Computed values

Compound, Space group, Functional, Result
Cu2HfIn, P6_3/mmc, DFT-r2SCAN, copper electric field gradient (V_zz) -1.46 ×10²¹ V/m²; EFG asymmetry parameter η at the Cu site 0.00; unsigned quadrupole coupling constant (QCC) of Cu 7.78 MHz; Cu NQR frequency ν_NQR (highest line) 3.89 MHz; hafnium electric field gradient (V_zz) -5.83 ×10²¹ V/m²; EFG asymmetry parameter η at the Hf site 0.00
Ba2SeO5, I4mm, DFT-r2SCAN, barium electric field gradient (V_zz) 6.36 ×10²¹ V/m²; EFG asymmetry parameter η at the Ba site 0.48; unsigned quadrupole coupling constant (QCC) of Ba 36.3 MHz; Ba NQR frequency ν_NQR (highest line) 18.9 MHz; selenium electric field gradient (V_zz) -0.30 ×10²¹ V/m²; EFG asymmetry parameter η at the Se site 0.00
Rb3CoF6, C2/m, r2SCAN+U, cobalt electric field gradient (V_zz) 23.7 ×10²¹ V/m²; EFG asymmetry parameter η at the Co site 0.13; unsigned quadrupole coupling constant (QCC) of Co 241 MHz; Co NQR frequency ν_NQR (highest line) 51.6 MHz
Rb2CeCuF8, P-1, r2SCAN+U, rubidium electric field gradient (V_zz) 2.20 ×10²¹ V/m²; EFG asymmetry parameter η at the Rb site 0.53; unsigned quadrupole coupling constant (QCC) of Rb 7.11 MHz; Rb NQR frequency ν_NQR (highest line) 3.71 MHz; copper electric field gradient (V_zz) -14.9 ×10²¹ V/m²; EFG asymmetry parameter η at the Cu site 0.11
UGa3, Pm-3m, DFT-r2SCAN, uranium electric field gradient (V_zz) 0.00 ×10²¹ V/m²; gallium electric field gradient (V_zz) 9.44 ×10²¹ V/m²; EFG asymmetry parameter η at the Ga site 0.00; unsigned quadrupole coupling constant (QCC) of Ga 39.0 MHz; Ga NQR frequency ν_NQR (highest line) 19.5 MHz
LaFeHf2N4, Cmcm, DFT-r2SCAN, lanthanum electric field gradient (V_zz) -10.6 ×10²¹ V/m²; EFG asymmetry parameter η at the La site 0.74; unsigned quadrupole coupling constant (QCC) of La 52.9 MHz; La NQR frequency ν_NQR (highest line) 10.7 MHz; iron electric field gradient (V_zz) 1.51 ×10²¹ V/m²; EFG asymmetry parameter η at the Fe site 0.27
RbK3Mo2O8, P-3m1, DFT-r2SCAN, rubidium electric field gradient (V_zz) -10.5 ×10²¹ V/m²; EFG asymmetry parameter η at the Rb site 0.00; unsigned quadrupole coupling constant (QCC) of Rb 33.8 MHz; Rb NQR frequency ν_NQR (highest line) 16.9 MHz; molybdenum electric field gradient (V_zz) -3.22 ×10²¹ V/m²; EFG asymmetry parameter η at the Mo site 0.00
Pa(SO4)2F, P-3m1, DFT-r2SCAN, protactinium electric field gradient (V_zz) 17.7 ×10²¹ V/m²; EFG asymmetry parameter η at the Pa site 0.00; sulfur electric field gradient (V_zz) -4.87 ×10²¹ V/m²; EFG asymmetry parameter η at the S site 0.00; unsigned quadrupole coupling constant (QCC) of S 8.17 MHz; S NQR frequency ν_NQR (highest line) 4.09 MHz
Y2Nb2Ge2C, I4/mmm, DFT-r2SCAN, yttrium electric field gradient (V_zz) -8.11 ×10²¹ V/m²; EFG asymmetry parameter η at the Y site 0.00; niobium electric field gradient (V_zz) -24.6 ×10²¹ V/m²; EFG asymmetry parameter η at the Nb site 0.18; unsigned quadrupole coupling constant (QCC) of Nb 190 MHz; Nb NQR frequency ν_NQR (highest line) 31.7 MHz
TlCu2Br2Cl, Cmcm, r2SCAN+rVV10, bromine electric field gradient (V_zz) 18.2 ×10²¹ V/m²; EFG asymmetry parameter η at the Br site 0.81; unsigned quadrupole coupling constant (QCC) of Br 136 MHz; Br NQR frequency ν_NQR (highest line) 74.8 MHz; chlorine electric field gradient (V_zz) 3.50 ×10²¹ V/m²; EFG asymmetry parameter η at the Cl site 0.12
Y2Pd12Sn7, P-3, DFT-r2SCAN, yttrium electric field gradient (V_zz) -3.48 ×10²¹ V/m²; EFG asymmetry parameter η at the Y site 0.00
C4H10HgS2, C2/c, r2SCAN+rVV10, sulfur electric field gradient (V_zz) -18.6 ×10²¹ V/m²; EFG asymmetry parameter η at the S site 0.73; unsigned quadrupole coupling constant (QCC) of S 31.3 MHz; S NQR frequency ν_NQR (highest line) 17.0 MHz
AcRePO, P4/nmm, DFT-r2SCAN, phosphorus electric field gradient (V_zz) -3.32 ×10²¹ V/m²; EFG asymmetry parameter η at the P site 0.00; oxygen electric field gradient (V_zz) 1.43 ×10²¹ V/m²; EFG asymmetry parameter η at the O site 0.00; unsigned quadrupole coupling constant (QCC) of O 0.888 MHz; O NQR frequency ν_NQR (highest line) 0.266 MHz
RbNa3(NO3)4, R32, DFT-r2SCAN, rubidium electric field gradient (V_zz) -4.11 ×10²¹ V/m²; EFG asymmetry parameter η at the Rb site 0.00; unsigned quadrupole coupling constant (QCC) of Rb 13.3 MHz; Rb NQR frequency ν_NQR (highest line) 6.63 MHz; sodium electric field gradient (V_zz) -0.22 ×10²¹ V/m²; EFG asymmetry parameter η at the Na site 0.69
Rb2WF6, P-3m1, r2SCAN+U, fluorine electric field gradient (V_zz) 7.98 ×10²¹ V/m²; EFG asymmetry parameter η at the F site 0.32
SrCrTi(PO4)3, R3c, r2SCAN+U, phosphorus electric field gradient (V_zz) -1.59 ×10²¹ V/m²; EFG asymmetry parameter η at the P site 0.80
Hf2ZrNi2, P4/mbm, DFT-r2SCAN, hafnium electric field gradient (V_zz) 11.7 ×10²¹ V/m²; EFG asymmetry parameter η at the Hf site 0.70; unsigned quadrupole coupling constant (QCC) of Hf 955 MHz; Hf NQR frequency ν_NQR (highest line) 194 MHz; zirconium electric field gradient (V_zz) 7.68 ×10²¹ V/m²; EFG asymmetry parameter η at the Zr site 0.00
SrMg2Ir2B, P4/mmm, DFT-r2SCAN, strontium electric field gradient (V_zz) -3.19 ×10²¹ V/m²; EFG asymmetry parameter η at the Sr site 0.00; unsigned quadrupole coupling constant (QCC) of Sr 23.6 MHz; Sr NQR frequency ν_NQR (highest line) 3.93 MHz; magnesium electric field gradient (V_zz) -1.58 ×10²¹ V/m²; EFG asymmetry parameter η at the Mg site 0.00
Ba3Zn5In2O11, F-43m, DFT-r2SCAN, barium electric field gradient (V_zz) -8.18 ×10²¹ V/m²; EFG asymmetry parameter η at the Ba site 0.43; unsigned quadrupole coupling constant (QCC) of Ba 46.7 MHz; Ba NQR frequency ν_NQR (highest line) 24.1 MHz; indium electric field gradient (V_zz) -0.60 ×10²¹ V/m²; EFG asymmetry parameter η at the In site 0.00
Y2NiAlSi, Imm2, DFT-r2SCAN, aluminum electric field gradient (V_zz) -0.38 ×10²¹ V/m²; EFG asymmetry parameter η at the Al site 0.61; unsigned quadrupole coupling constant (QCC) of Al 1.35 MHz; Al NQR frequency ν_NQR (highest line) 0.381 MHz; silicon electric field gradient (V_zz) -3.05 ×10²¹ V/m²; EFG asymmetry parameter η at the Si site 0.50
Ti4Mo2C3S3, C2/c, DFT-r2SCAN, molybdenum electric field gradient (V_zz) 3.48 ×10²¹ V/m²; EFG asymmetry parameter η at the Mo site 0.12; unsigned quadrupole coupling constant (QCC) of Mo 1.85 MHz; Mo NQR frequency ν_NQR (highest line) 0.554 MHz
Cs2Li14Pb3O14, Immm, DFT-r2SCAN, cesium electric field gradient (V_zz) -7.29 ×10²¹ V/m²; EFG asymmetry parameter η at the Cs site 0.03; unsigned quadrupole coupling constant (QCC) of Cs 0.605 MHz; Cs NQR frequency ν_NQR (highest line) 0.130 MHz
BiVSbO6, C2/c, r2SCAN+U, bismuth electric field gradient (V_zz) -12.6 ×10²¹ V/m²; EFG asymmetry parameter η at the Bi site 0.80; unsigned quadrupole coupling constant (QCC) of Bi 129 MHz; Bi NQR frequency ν_NQR (highest line) 20.3 MHz; vanadium electric field gradient (V_zz) 7.21 ×10²¹ V/m²; EFG asymmetry parameter η at the V site 0.06
Mg2CoGa3, Cmcm, DFT-r2SCAN, magnesium electric field gradient (V_zz) -0.29 ×10²¹ V/m²; EFG asymmetry parameter η at the Mg site 0.19; unsigned quadrupole coupling constant (QCC) of Mg 1.40 MHz; Mg NQR frequency ν_NQR (highest line) 0.415 MHz; cobalt electric field gradient (V_zz) 0.75 ×10²¹ V/m²; EFG asymmetry parameter η at the Co site 0.64